cubic indium monophosphide (F-43m, cubic) (stretched along [100] with all other stress components relaxed to a constant 2 GPa hydrostatic tension, stress and strain in excess of their hydrostatic values) was studied in r2SCAN meta-GGA, where its lateral strain ε_lat normal to the plane containing the load axis and [010] at 30% longitudinal tensile strain equals -5.3 %, its lateral strain ε_lat normal to the plane containing the load axis and [010] at 32.5% longitudinal tensile strain equals -5.7 %, its lateral strain ε_lat normal to the plane containing the load axis and [010] at 35% longitudinal tensile strain equals -6.1 %, its lateral strain ε_lat normal to the plane containing the load axis and [010] at 37.5% longitudinal tensile strain equals -6.5 % and its lateral strain ε_lat normal to the plane containing the load axis and [010] at 40% longitudinal tensile strain equals -7.2 %.

Within r2SCAN meta-GGA, an ordered alloy with Ge substituting for 1 of 16 Si atoms in elemental silicon (Fd-3m, cubic) (electrically neutral F-43m cell of Si₁₅Ge, tensile test along [111], fully relaxed apart from the imposed strain) is found to have an ε_trans along [1-10] at ε_axial = +1% of -0.2 %, an ε_trans along [1-10] at ε_axial = +2.5% of -0.4 %, an ε_trans along [1-10] at ε_axial = +5% of -0.7 %, an ε_trans along [1-10] at ε_axial = +7.5% of -1.0 %, an ε_trans along [1-10] at ε_axial = +10% of -1.2 % and an ε_trans along [1-10] at ε_axial = +12.5% of -1.4 %.

Within r2SCAN meta-GGA, cubic germanium (Fd-3m, cubic) (tensile loading in the [110] direction, uniaxial stress state) is found to have a lateral strain ε_lat normal to the plane containing the load axis and [001] at 15% longitudinal tensile strain of 0.1 %, a lateral strain ε_lat normal to the plane containing the load axis and [001] at 17.5% longitudinal tensile strain of 0.2 %, a lateral strain ε_lat normal to the plane containing the load axis and [001] at 20% longitudinal tensile strain of 0.2 %, a lateral strain ε_lat normal to the plane containing the load axis and [001] at 22.5% longitudinal tensile strain of 0.2 %, a lateral strain ε_lat normal to the plane containing the load axis and [001] at 25% longitudinal tensile strain of 0.2 % and a lateral strain ε_lat normal to the plane containing the load axis and [001] at 27.5% longitudinal tensile strain of 0.1 %.

cubic scandium trialuminide (Pm-3m, cubic) (L1_2 phase, under uniaxial tensile stress along [100]) was studied in r2SCAN meta-GGA, where its lateral strain ε_lat normal to the plane containing the load axis and [010] at 1% longitudinal tensile strain equals -0.2 %, its lateral strain ε_lat normal to the plane containing the load axis and [010] at 2.5% longitudinal tensile strain equals -0.4 %, its lateral strain ε_lat normal to the plane containing the load axis and [010] at 5% longitudinal tensile strain equals -0.7 %, its lateral strain ε_lat normal to the plane containing the load axis and [010] at 7.5% longitudinal tensile strain equals -1.0 %, its lateral strain ε_lat normal to the plane containing the load axis and [010] at 10% longitudinal tensile strain equals -1.3 % and its lateral strain ε_lat normal to the plane containing the load axis and [010] at 12.5% longitudinal tensile strain equals -1.7 %.

Within r2SCAN meta-GGA, cubic elemental rhodium (Fm-3m, cubic) (under [111] uniaxial compressive stress) (remark: run without spin, though a magnetic state lies lower at the highest stress) is found to have a lateral strain ε_lat normal to the plane containing the load axis and [1-10] at 0.8% longitudinal compressive strain of 0.2 %, a lateral strain ε_lat normal to the plane containing the load axis and [1-10] at 2% longitudinal compressive strain of 0.5 %, a lateral strain ε_lat normal to the plane containing the load axis and [1-10] at 4% longitudinal compressive strain of 1.0 %, a lateral strain ε_lat normal to the plane containing the load axis and [1-10] at 6% longitudinal compressive strain of 1.6 %, a lateral strain ε_lat normal to the plane containing the load axis and [1-10] at 8% longitudinal compressive strain of 2.4 % and a lateral strain ε_lat normal to the plane containing the load axis and [1-10] at 10% longitudinal compressive strain of 3.4 %.

Within r2SCAN meta-GGA, an ordered alloy with P substituting for 1 of 4 As atoms in gallium monoarsenide (F-43m, cubic) (electrically neutral P-43m cell of Ga₄As₃P, tensile test along [111], fully relaxed apart from the imposed strain) is found to have a lateral strain ε_lat normal to the plane containing the load axis and [1-10] at 15% longitudinal tensile strain of -1.4 % and a lateral strain ε_lat normal to the plane containing the load axis and [1-10] at 17.5% longitudinal tensile strain of -1.3 %.

Within r2SCAN meta-GGA, trigonal silicon(IV) oxide (P3₁21, trigonal) (trigonal α-quartz lattice, stretched along [10-10], other strains unconstrained) is found to have an ε_trans along [-12-10] at ε_axial = +27.5% of -3.5 %, an ε_trans along [-12-10] at ε_axial = +30% of -3.6 %, an ε_trans along [-12-10] at ε_axial = +32.5% of -3.5 %, an ε_trans along [-12-10] at ε_axial = +35% of -3.4 %, an ε_trans along [-12-10] at ε_axial = +37.5% of -3.2 % and an ε_trans along [-12-10] at ε_axial = +40% of -3.0 %.

rhombohedral lithium metaniobate (R3c, rhombohedral) (LiNbO₃-type phase, stretched in the [0001] direction under uniaxial stress conditions) was studied in r2SCAN meta-GGA (remark: past the first instability in r2SCAN), where its lateral strain ε_lat normal to the plane containing the load axis and [2-1-10] at 27.5% longitudinal tensile strain equals -2.1 %.

Within r2SCAN meta-GGA, cubic cobalt disilicide (Fm-3m, cubic) (CaF2-type, tensile loading along [111] at a fixed hydrostatic tensile stress of 2 GPa, remaining stresses relaxed, σ and ε referenced to the hydrostatic state) is found to have a lateral strain ε_lat normal to the plane containing the load axis and [1-10] at 1% longitudinal tensile strain of -0.3 %, a lateral strain ε_lat normal to the plane containing the load axis and [1-10] at 2.5% longitudinal tensile strain of -0.7 %, a lateral strain ε_lat normal to the plane containing the load axis and [1-10] at 5% longitudinal tensile strain of -1.4 %, a lateral strain ε_lat normal to the plane containing the load axis and [1-10] at 7.5% longitudinal tensile strain of -2.2 % and a lateral strain ε_lat normal to the plane containing the load axis and [1-10] at 8.8% longitudinal tensile strain of -2.6 %.

Within r2SCAN meta-GGA, tetragonal moly disilicide (I4/mmm, tetragonal) (C11b phase, under uniaxial tensile stress along [110]) (remark: past the first instability in r2SCAN) is found to have a lateral strain ε_lat normal to the plane containing the load axis and [001] at 12.5% longitudinal tensile strain of -1.1 %, a lateral strain ε_lat normal to the plane containing the load axis and [001] at 15% longitudinal tensile strain of -1.4 %, a lateral strain ε_lat normal to the plane containing the load axis and [001] at 17.5% longitudinal tensile strain of -1.6 %, a lateral strain ε_lat normal to the plane containing the load axis and [001] at 20% longitudinal tensile strain of -1.9 %, a lateral strain ε_lat normal to the plane containing the load axis and [001] at 22.5% longitudinal tensile strain of -2.0 % and a lateral strain ε_lat normal to the plane containing the load axis and [001] at 25% longitudinal tensile strain of -2.4 %.

hexagonal aluminium nitride (P6₃mc, hexagonal) (wurtzite phase, under uniaxial tensile stress in the [0001] direction) was studied in r2SCAN meta-GGA, where its lateral strain ε_lat normal to the plane containing the load axis and [2-1-10] at 15% longitudinal tensile strain equals -1.3 %, its lateral strain ε_lat normal to the plane containing the load axis and [2-1-10] at 15.8% longitudinal tensile strain equals -1.3 %, its lateral strain ε_lat normal to the plane containing the load axis and [2-1-10] at 17.5% longitudinal tensile strain equals -1.2 % and its lateral strain ε_lat normal to the plane containing the load axis and [2-1-10] at 20% longitudinal tensile strain equals -1.0 %.

Within r2SCAN meta-GGA, cubic gold (Fm-3m, cubic) (tensile loading in the [111] direction, uniaxial stress state) is found to have an ε_trans along [1-10] at ε_axial = +1% of -0.4 %, an ε_trans along [1-10] at ε_axial = +2.5% of -1.0 % and an ε_trans along [1-10] at ε_axial = +5% of -1.8 %.

Within r2SCAN meta-GGA, orthorhombic titanium disilicide (Fddd, orthorhombic) (C54 structure, axes b < a < c, in compression along [001], other stresses relaxed) is found to have a lateral strain ε_lat normal to the plane containing the load axis and [100] at 12% longitudinal compressive strain of 5.2 % and a lateral strain ε_lat normal to the plane containing the load axis and [100] at 14% longitudinal compressive strain of 6.9 %.

Within r2SCAN meta-GGA, an ordered alloy with In substituting for 1 of 2 Ga atoms in gallium mononitride (P6₃mc, hexagonal) (hexagonal wurtzite, P3m1-symmetric GaInN₂ cell with no net charge, containing pure In (0001) atomic layers, stretched along [0001], free of lateral and shear stress) is found to have an ε_trans along [2-1-10] at ε_axial = +1% of -0.3 %, an ε_trans along [2-1-10] at ε_axial = +2.5% of -0.6 %, an ε_trans along [2-1-10] at ε_axial = +5% of -1.1 %, an ε_trans along [2-1-10] at ε_axial = +7.5% of -1.5 %, an ε_trans along [2-1-10] at ε_axial = +10% of -1.8 % and an ε_trans along [2-1-10] at ε_axial = +12.5% of -1.9 %.

Within r2SCAN meta-GGA, cubic platinum dialuminide (Fm-3m, cubic) (fluorite lattice, pulled along [100], free to deform laterally and in shear) (remark: past the first instability in r2SCAN) is found to have an ε_trans along [010] at ε_axial = +40% of -10.8 %, an ε_trans along [010] at ε_axial = +42.5% of -11.1 %, an ε_trans along [010] at ε_axial = +45% of -11.4 %, an ε_trans along [010] at ε_axial = +47.5% of -11.7 %, an ε_trans along [010] at ε_axial = +50% of -11.9 % and an ε_trans along [010] at ε_axial = +52.5% of -12.2 %.

hexagonal trisilicon tetranitride (P6₃/m, hexagonal) (β-Si₃N₄ type, [10-10] tension, other stress components relaxed) was studied in r2SCAN meta-GGA, where its ε_trans along [0001] at ε_axial = +1% equals -0.1 %, its ε_trans along [0001] at ε_axial = +2.5% equals -0.3 %, its ε_trans along [0001] at ε_axial = +5% equals -0.5 %, its ε_trans along [0001] at ε_axial = +7.5% equals -0.6 %, its ε_trans along [0001] at ε_axial = +10% equals -0.7 % and its ε_trans along [0001] at ε_axial = +12.5% equals -0.8 %.